DFT results

compound, case, method, remark, result
geminal-silanol-terminated α-quartz SiO2(0001) (9.7 OH nm⁻²), "etch step (*O)2SiCl2 + HCl(g) + H2O(g) → (*O)SiCl3 + *OH + H2O(g) (HCl breaking the Si-O back bond, with H2O as the proton's relay), periodic slab with a lateral area of 1.44 nm²", HSE06-D3(BJ)//r2SCAN+rVV10 with a ωB97M-V cluster correction, not checked against measurements, overall reaction energy (isolated reactants to isolated products) 0.27 eV; energy of the adsorbed products relative to the separated reactants 0.06 eV; desorption energy of the gas-phase product 0.21 eV
amorphous HfO2 with a surface OH concentration of 6.7 × 10¹⁴ cm⁻², "etch step *Hf + *OH + HCl(g) → *Hf-Cl + H2O(g) (HCl turning OH into H2O), lateral cell area of 1.19 nm²", HSE06-D3(BJ)//r2SCAN+rVV10, not checked against measurements; one patch of a glass that a learned potential made, "overall reaction energy, separated reactants to separated products 0.40 eV; overall reaction energy at the most favorable site found, separated reactants to separated products -0.80 eV; reaction energy before product desorption, relative to the separated reactants -0.66 eV"
conversion of the ring species cyclo[CCHCHCHCH]* to cyclo[CCCHCHCH]* with release of H* onto Rh(100), -, r2SCAN+rVV10//rev-vdW-DF2, not checked against measurements, ΔE of reaction with adsorbates at infinite separation 0.03 eV
the reaction HCl* → Cl* + H* on Al/Cu-terminated η2-CuAl(001) (axes b < c < a), -, optB88-vdW//rev-vdW-DF2, not checked against measurements, ΔE of reaction with adsorbates at infinite separation -1.81 eV
c-C5H5(a) + O(a) → c-[CCHCHCHCH](a) + OH(a) on Pt(111), -, r2SCAN+rVV10//rev-vdW-DF2, not checked against measurements, ΔE of reaction with adsorbates at infinite separation 0.80 eV
elementary step CHC* → CH* + C* on RuAl(110) with mixed Al/Ru termination, -, optB88-vdW//rev-vdW-DF2, not checked against measurements, ΔE of reaction with adsorbates at infinite separation -0.34 eV
silicon (100)-(2×1) with a single bromine on each dimer atom, "etch step (*Si)2SiBr2 + Br2(g) → (*Si)SiBr3 + *SiBr (Br2 breaking the Si-Si back bond; once the site has reacted with 1 Br2), lateral cell area of 1.18 nm²", r2SCAN+rVV10, "not checked against measurements; a ligand bridges two atoms, which the equation doesn't show; includes the strain of a crowded layer; one ligand starts as a bridge to another atom; other bonds change too", "energy of reaction, separated reactants to product -1.23 eV"
the reaction CH2CCHNH* → CH2CCHN* + H* on Al/Cu-terminated θ-CuAl2(101), -, rev-vdW-DF2, not checked against measurements; the surface itself rearranges, ΔE of reaction with adsorbates at infinite separation 0.31 eV